Simulation summary

1. a free-standing (011) film of 8 cation layers cut from non-polar orthorhombic (Pbcn) ZrO2, indexed on a 5.0 × 5.6 × 5.2 Å cell, bare: one-shot HSE06 on r2SCAN+rVV10 orbitals and geometries (remark: not checked against measurements; the Pbcn crystal isn't quite a minimum; it may have no barrier to the lower form; only metastable; the k-mesh can miss a band edge) electron affinity referenced to the mean vacuum level of the two surfaces 1.36 eV